Simulation summary

LiNbO3-type FeGaO3 (R3c) by r2SCAN+U => elongation of the equilibrium shape 1
rhombohedral BaAuC6 (R-3m, rhombohedral) by r2SCAN+rVV10 => elongation of the equilibrium shape 1, flatness of the equilibrium shape 9.65, share of the equilibrium shape on its main form of face 83 %, mean surface energy of the equilibrium shape 0.57 J/m², sphericity of the equilibrium shape 0.45
CsBa2W2ReO12 (P-1) by r2SCAN => elongation of the equilibrium shape 1.03, flatness of the equilibrium shape 3.32, share of the equilibrium shape on its main form of face 61 %, mean surface energy of the equilibrium shape 0.24 J/m², formation energy of a 5 nm particle -2.547 eV per atom, sphericity of the equilibrium shape 0.73
BaSr9Be4Ti2N12 (P21/m) by r2SCAN => elongation of the equilibrium shape 1.01, flatness of the equilibrium shape 1.33, share of the equilibrium shape on its main form of face 39 %, mean surface energy of the equilibrium shape 0.76 J/m², formation energy of a 5 nm particle -1.033 eV per atom, sphericity of the equilibrium shape 0.85
orthorhombic W23Sn3Bi3 (Pma2, orthorhombic) by r2SCAN+rVV10 => elongation of the equilibrium shape 1, flatness of the equilibrium shape 8.84, share of the equilibrium shape on its main form of face 82 %, mean surface energy of the equilibrium shape 0.73 J/m², sphericity of the equilibrium shape 0.47
orthorhombic Zr2Ti2N3 (Cmmm, orthorhombic) by r2SCAN => elongation of the equilibrium shape 1.2, flatness of the equilibrium shape 1.03, share of the equilibrium shape on its main form of face 69 %, mean surface energy of the equilibrium shape 1.72 J/m², formation energy of a 5 nm particle -1.552 eV per atom, sphericity of the equilibrium shape 0.82
tetragonal SrCaY2Co2Ru2Si4 (P4mm, tetragonal) by r2SCAN => elongation of the equilibrium shape 1, share of the equilibrium shape on its main form of face 65 %, mean surface energy of the equilibrium shape 0.80 J/m²
monoclinic KBa2IrO6 (P21/c, monoclinic) by r2SCAN+rVV10 => elongation of the equilibrium shape 1.07, flatness of the equilibrium shape 1.04, share of the equilibrium shape on its main form of face 36 %, mean surface energy of the equilibrium shape 0.76 J/m², formation energy of a 5 nm particle -1.855 eV per atom, sphericity of the equilibrium shape 0.93
Y8C5 (C2/m) by r2SCAN (remark: with most of the surface rearranged) => elongation of the equilibrium shape 1.04, flatness of the equilibrium shape 1.46, share of the equilibrium shape on its main form of face 31 %, mean surface energy of the equilibrium shape 0.98 J/m², formation energy of a 5 nm particle -0.197 eV per atom, sphericity of the equilibrium shape 0.87
monoclinic Ti9Si5Te2 (P21/c, monoclinic) by r2SCAN => elongation of the equilibrium shape 1.02, flatness of the equilibrium shape 5.67
monoclinic NbB3 (C2/c, monoclinic) by r2SCAN => elongation of the equilibrium shape 1.02, flatness of the equilibrium shape 1.68, share of the equilibrium shape on its main form of face 32 %, mean surface energy of the equilibrium shape 2.00 J/m², formation energy of a 5 nm particle -0.373 eV per atom, sphericity of the equilibrium shape 0.88
monoclinic Sn5Se6 (C2/m, monoclinic) by r2SCAN+rVV10 => elongation of the equilibrium shape 1.01, flatness of the equilibrium shape 1.05, share of the equilibrium shape on its main form of face 26 %, mean surface energy of the equilibrium shape 0.33 J/m², formation energy of a 5 nm particle -0.352 eV per atom, sphericity of the equilibrium shape 0.95
HgCdZn2Ti9N8 (P2/m) by r2SCAN => elongation of the equilibrium shape 1.26, flatness of the equilibrium shape 3.07, share of the equilibrium shape on its main form of face 63 %, mean surface energy of the equilibrium shape 0.89 J/m², formation energy of a 5 nm particle -1.397 eV per atom, sphericity of the equilibrium shape 0.67
rhombohedral Ca2Hf7O16 (R-3, rhombohedral) by r2SCAN => elongation of the equilibrium shape 1.19, flatness of the equilibrium shape 1, share of the equilibrium shape on its main form of face 80 %, mean surface energy of the equilibrium shape 1.13 J/m², formation energy of a 5 nm particle -3.618 eV per atom, sphericity of the equilibrium shape 0.85
hexagonal RbY21Ni14Si14Cl14 (P-6, hexagonal) by r2SCAN+rVV10 => elongation of the equilibrium shape 1, flatness of the equilibrium shape 10.68, share of the equilibrium shape on its main form of face 85 %, mean surface energy of the equilibrium shape 0.26 J/m², sphericity of the equilibrium shape 0.43
tetragonal Hf3Nb2Sb3 (I4cm, tetragonal) by r2SCAN (remark: with most of the surface rearranged) => elongation of the equilibrium shape 1.15, flatness of the equilibrium shape 1, share of the equilibrium shape on its main form of face 34 %, mean surface energy of the equilibrium shape 1.18 J/m², formation energy of a 5 nm particle -0.211 eV per atom, sphericity of the equilibrium shape 0.95